First-principles data

rhombohedral BaMgSeSO8 (space group R3), under an applied pressure of 5 GPa
functional: hybrid DFT (HSE06)
volumetric strain: -8.072 %

NiAs-type IrSn (space group P63/mmc), at 12 GPa
functional: DFT (r2SCAN)
volumetric strain: -5.878 %

Sn5S2SeTe2 (space group R-3m), at 2 GPa
functional: DFT (r2SCAN)
volumetric strain: -3.579 %

tetragonal V2Ir3Zn (space group P4/mmm), under an applied pressure of 1.5 GPa
functional: DFT (r2SCAN)
volumetric strain: -0.572 %

tetragonal Pb2ZnWO6 (space group I4/m), under an applied pressure of 12 GPa
functional: hybrid DFT (HSE06)
volumetric strain: -6.536 %

hexagonal ZnTe (space group P6_422), under an applied pressure of 8 GPa
functional: hybrid DFT (HSE06)
volumetric strain: -11.03 %

rhombohedral CaBi2TiO6 (space group R3), under an applied pressure of 4 GPa
functional: hybrid DFT (HSE06)
volumetric strain: -4.735 %

AuVS2 (space group R-3m), at 15 GPa
functional: DFT (r2SCAN)
volumetric strain: -11.63 %

tetragonal NiGaSe2 (space group P-4m2), under an applied pressure of 6 GPa
functional: DFT (r2SCAN)
volumetric strain: -6.566 %

trigonal ordered Zr0.2Ti0.8Se2 (space group P-3m1), under an applied pressure of 2 GPa
functional: r²SCAN+D3(BJ)
volumetric strain: -5.111 %

tetragonal Nd2CuO4 (space group I4/mmm), under an applied pressure of 4.5 GPa
functional: DFT (PBEsol)
volumetric strain: -2.775 %

tetragonal RuCu3Ga5 (space group I-4m2), under an applied pressure of 10 GPa
functional: DFT (r2SCAN)
volumetric strain: -7.140 %